Calculated properties

Task: estimate the HSE06 on r2SCAN+rVV10 geometries result for a free-standing (101) slab of polar orthorhombic (Pca21) Hf0.5Zr0.5O2 with 8 cation layers (clean slab, biaxial strain of -3%, polar axis along c, alternating Hf/Zr layers) (remark: not checked against measurements; it may have no barrier to the lower form; only metastable; the k-mesh can miss a band edge).
Answer: surface ionization energy at the positive end of the polarization 4.90 eV, ionization potential of the negatively polarized surface 7.57 eV, electron affinity (EA) on the face with positive polarisation charge 1.36 eV, χ (P⁻ surface) 4.03 eV and computed bandgap energy (counting any surface states) 3.54 eV

Q: What does one-shot HSE06 on r2SCAN+rVV10 orbitals and geometries give for a free-standing (100) film of 6 cation layers cut from polar orthorhombic (Pca21) ZrO2 (polar axis c, 1×2 cell, bare, doped with 1 N for O and 1 F for O per 51 Å² cell, dopants in the middle layers) (remark: not checked against measurements; the doped film is only metastable; the k-mesh can miss a band edge)?
A: The surface ionization potential on the side where the vacuum level lies higher is 8.22 eV, the ionisation potential referenced to the lower of the two faces' vacuum levels is 8.08 eV, the EA (higher-vacuum-level surface) is 3.27 eV, the electron affinity relative to the lower of the film's two vacuum levels is 3.12 eV and the computed bandgap energy (counting any surface states) is 4.96 eV.